Calculated properties

According to DD-PBE0 on HSE06 geometries, vanadium on the Ti site in anatase titanium(IV) oxide [I4_1/amd] (charge -1, spin 1, about C2v symmetry, nucleus: V with 6 O at 1.93 to 2.07 Å, part of the defect and with the most spin) (remark: not checked against measurements) has a ⁵¹V nuclear quadrupole coupling constant (NQCC) of 8.32 MHz.